Simulation summary

Within GGA-PBEsol, ZrO₂ (polar orthorhombic, Pca2_1) with Sr on 3.12% of cation sites and O-site vacancies of which 1.56% of O sites are compensating and 3.12% uncompensated (stress-free, one quasi-random Zr31SrO61 cell, uniform polarization reversal with the polar and spacer layers swapping roles) (remark: the same calculation in r2SCAN+rVV10 missed its lab check; real films switch at far lower fields) is found to have a forward intrinsic coercive field (maximum-slope estimate from the switching path) of 8.0 MV/cm and a backward-switching intrinsic E_c, from the steepest gradient of the energy–polarization path of 4.0 MV/cm.
Pca2_1 HfO₂ with 12.5 cat.% La filling consecutive cation layers one by one along the a axis and compensating V_O on 3.12% of O sites (stress-free, Hf28La4O62 cell, uniform polarization reversal with oxygen crossing the cation planes, through Pbcm) was studied in DFT-LDA (remark: the same calculation in r2SCAN+rVV10 missed its lab check; includes an atom's hop to another site; real films switch at far lower fields), where its forward intrinsic coercive field (maximum-slope estimate from the switching path) equals 20.9 MV/cm and its backward-switching intrinsic E_c, from the steepest gradient of the energy–polarization path equals 21.1 MV/cm.
Within r2SCAN+rVV10, charge-compensated Y/Ti co-doped polar orthorhombic HfO₂ (Pca2_1) with Y on 12.5% and Ti on 6.25% of cation sites and vacancies on 3.12% of O sites (stress-free, one quasi-random Hf26Y4Ti2O62 cell, uniform polarization reversal with the polar and spacer layers swapping roles) (remark: this method missed its lab check; the polar phase is strongly distorted; real films switch at far lower fields) is found to have a forward intrinsic coercive field (maximum-slope estimate from the switching path) of 13.5 MV/cm and a backward-switching intrinsic E_c, from the steepest gradient of the energy–polarization path of 5.1 MV/cm.
Within r2SCAN+rVV10, wurtzite Al₀.₇₅Sc₀.₂₅N co-doped with Mg (2.08% of cation sites) and Hf (2.08% of cation sites) (stress-free, one quasi-random Al34Sc12HfMgN48 cell, uniform polarization reversal through the layered hexagonal structure) (remark: this method missed its lab check; real films switch at far lower fields) is found to have a forward intrinsic coercive field (maximum-slope estimate from the switching path) of 16.1 MV/cm and a backward-switching intrinsic E_c, from the steepest gradient of the energy–polarization path of 15.1 MV/cm.